Simulation summary

Q: What does SOGGA give for N_C in Ta4GaAlC2 [P-6m2] (1 in 8)?
A: The average DOS within approximately ±0.4 eV of the Fermi level is 0.351 states/eV per atom.

Q: What does r²SCAN-L give for BaHg2Ga3 [P6/mmm]?
A: The average DOS within approximately ±0.4 eV of the Fermi level is 0.394 states/eV per atom.

Task: estimate the r2SCAN result for V substituting for Nb (16-fold site) in Nb [P63/mmc] (1 in 36).
Answer: average DOS within approximately ±0.4 eV of the Fermi level 0.820 states/eV per atom

Q: What does PBEsol give for La substituting for Ca in CaPd4P2 [P42/mnm] (25% La)?
A: The average DOS within approximately ±0.4 eV of the Fermi level is 0.531 states/eV per atom.

Q: What does r2SCAN give for Mn_Ti in Ti4As3 [I-43d] (1 in 16)?
A: The average DOS within approximately ±0.4 eV of the Fermi level is 0.710 states/eV per atom, the spin polarisation in the vicinity of the Fermi level is -3.23 %, the total magnetic moment per cell is 4.015 μ_B and the largest atomic spin magnetic moment is 3.790 μ_B.

Q: What does r2SCAN give for Zn_Fe in Nb2V3Fe [R-3m] (1 in 4)?
A: The average DOS within approximately ±0.4 eV of the Fermi level is 0.913 states/eV per atom.

Task: estimate the HSE06 result for Br_C in Ni3C [R-3c] (1 in 8).
Answer: average DOS within approximately ±0.4 eV of the Fermi level 0.344 states/eV per atom

Q: What does optPBE-vdW give for neutral v_Sc in ScTeS [Cmcm] (36-atom cell)?
A: The average DOS within approximately ±0.4 eV of the Fermi level is 0.257 states/eV per atom.

Q: What does r²SCAN+D3(BJ)-ATM give for neutral C_i in Ti10PdSb5 [C2] (32-atom cell)?
A: The average DOS within approximately ±0.4 eV of the Fermi level is 0.804 states/eV per atom.

Task: estimate the r2SCAN result for Ag_Ni (next to 4 Fe, 4 Ni and 4 Zn) in FeNi4Zn3 [P4/mmm] (12.5% Ag).
Answer: average DOS within approximately ±0.4 eV of the Fermi level 0.477 states/eV per atom, spin polarisation in the vicinity of the Fermi level -33.46 %, total magnetic moment per cell 7.32 μ_B and largest atomic spin magnetic moment 3.119 μ_B

Q: What does HSE06 give for neutral v_N (next to 3 Mg and 3 Ta) in Mg5Ta3N8 [R-3m] (32-atom cell)?
A: The average DOS within approximately ±0.4 eV of the Fermi level is 0.150 states/eV per atom.

Task: estimate the r2SCAN result for P_Bi in Pd5ZnBi [P4/mmm] (1 in 4).
Answer: average DOS within approximately ±0.4 eV of the Fermi level 0.475 states/eV per atom

Q: What does r²SCAN+SOC give for Y2ZrIr3 [P63/mmc]?
A: The average DOS within approximately ±0.4 eV of the Fermi level is 0.583 states/eV per atom.

Q: What does PBEsol give for Ag8Zn2Ga [C2/m]?
A: The average DOS within approximately ±0.4 eV of the Fermi level is 0.266 states/eV per atom.

Task: estimate the PBEsol result for neutral v_Ta (site 2 of 2) in HfTa2Nb3C6 [P3m1] (48-atom cell).
Answer: average DOS within approximately ±0.4 eV of the Fermi level 0.305 states/eV per atom

Task: estimate the LDA result for In substituting for Al in HfTi2Al4 [I4/mmm] (1 in 16).
Answer: average DOS within approximately ±0.4 eV of the Fermi level 0.755 states/eV per atom

Task: estimate the PBEsol result for Au_Ni (6-fold site) in CaNi5In [C2/m] (1 in 30).
Answer: average DOS within approximately ±0.4 eV of the Fermi level 1.026 states/eV per atom, spin polarisation in the vicinity of the Fermi level -18.17 %, total magnetic moment per cell 4.969 μ_B and largest atomic spin magnetic moment 0.315 μ_B

Q: What does r²SCAN+SOC give for Mn_Mo (next to 3 C and 3 N) in Mo3RuC2N2 [P-3m1] (1 in 12)?
A: The average DOS within approximately ±0.4 eV of the Fermi level is 0.530 states/eV per atom.

Q: What does r2SCAN give for Ga substituting for Au in TiAu4 [C2/m] (1 in 24)?
A: The average DOS within approximately ±0.4 eV of the Fermi level is 0.689 states/eV per atom.

Task: estimate the r2SCAN result for Fe3Ni13 [P-6m2].
Answer: average DOS within approximately ±0.4 eV of the Fermi level 0.793 states/eV per atom, spin polarisation in the vicinity of the Fermi level -63.85 % and largest atomic spin magnetic moment 3.101 μ_B

Task: estimate the r2SCAN result for Hf substituting for Sc (14-fold site) in Sc3GeN [Cmcm] (1 in 18).
Answer: average DOS within approximately ±0.4 eV of the Fermi level 0.590 states/eV per atom

Q: What does rev-vdW-DF2 give for neutral Ga_Rh in Sc3Rh2PdGa3 [P31m] (27-atom cell)?
A: The average DOS within approximately ±0.4 eV of the Fermi level is 0.616 states/eV per atom.

Q: What does LDA give for a neutral S vacancy (site 1 of 8) in Hf2ZrNbS8 [Pm] (24-atom cell)?
A: The average DOS within approximately ±0.4 eV of the Fermi level is 0.370 states/eV per atom.

Task: estimate the PBEsol result for Pb_Cu in CuInGe2O6 [R3] (1 in 4).
Answer: average DOS within approximately ±0.4 eV of the Fermi level 0.112 states/eV per atom

Task: estimate the PBEsol result for Ta10Nb2Ru3 [Cm].
Answer: average DOS within approximately ±0.4 eV of the Fermi level 0.636 states/eV per atom and formation energy referenced to the R-3m phases of Nb4Ru and Ta4Ru -15.55 meV/atom

Q: What does PBEsol give for neutral v_In (next to 2 In and 10 Ti) in Ti5In3 [Cmmm] (32-atom cell)?
A: The average DOS within approximately ±0.4 eV of the Fermi level is 1.243 states/eV per atom.

Q: What does SCAN+rVV10 give for Ta substituting for Ti in ZrTi2N4 [Cmcm] (1 in 12)?
A: The average DOS within approximately ±0.4 eV of the Fermi level is 0.067 states/eV per atom.

Q: What does HSEsol give for neutral v_Ga (5-fold site) in Y2Ni4Ga3Si [P-4m2] (30-atom cell)?
A: The average DOS within approximately ±0.4 eV of the Fermi level is 0.472 states/eV per atom.

Task: estimate the N12 result for MnNi6Sb [P-6m2] (remark: not the ground state).
Answer: average DOS within approximately ±0.4 eV of the Fermi level 1.082 states/eV per atom, spin polarisation in the vicinity of the Fermi level 4.40 % and largest atomic spin magnetic moment 3.315 μ_B

Q: What does EV93 give for D024 TiPd3 [P63/mmc] (remark: doubtful: the average over energy may be far from the value at the Fermi level itself, and can even change the other way)?
A: The average DOS within approximately ±0.4 eV of the Fermi level is 0.504 states/eV per atom.

Task: estimate the r²SCAN+rVV10 result for Au_Ir in A15 V3Ir (1 in 8).
Answer: average DOS within approximately ±0.4 eV of the Fermi level 0.805 states/eV per atom

Q: What does HSE06+D3(BJ) give for ZrTiSe4 [P2/m]?
A: The average DOS within approximately ±0.4 eV of the Fermi level is 0.088 states/eV per atom.